First-principles data

## Y₁₂Co₆Bi in Im3̄
DFT-r2SCAN results
volume: 24.5 Å³ per atom

## Pt₂Bi₃Sb in P2₁
DFT-r2SCAN results
volume: 25.1 Å³ per atom